{"compound": "amorphous In-Ga-Zn-O (In:Ga:Zn = 1:1:2)", "system": "Zn atom (bonded to 4 O; 3.46 Å from the defect) at an O vacancy holding one H (charge +1; as H on metal; the missing O was bonded to 2 Ga and 1 Zn; nearest metals Ga at 1.7 Å, Zn at 2.1 Å, Ga at 2.4 Å, Zn at 3.5 Å and Zn at 3.6 Å)", "method": "r2SCAN", "remark": "such values missed their lab check; a learned potential made the glass", "⁶⁷Zn C_Q [MHz]": -11.5, "asymmetry parameter η of the electric field gradient tensor": 0.84}
{"compound": "O-deficient, Tm-doped monoclinic Hf₀.₅Zr₀.₅O₂ (P21/c), 6.25% of cation sites holding Tm and 1.56% of O sites empty for charge neutrality", "system": "zero external stress, random alloy modelled by one Hf₁₅Zr₁₅Tm₂O₆₃ SQS", "method": "LDA", "direction-averaged clamped-strain static permittivity": 18.0, "ε_min^S (static, smallest principal value)": 15.1, "intermediate principal low-frequency dielectric constant at constant strain, ionic plus electronic": 18.5, "largest principal static relative permittivity ε^S": 20.2}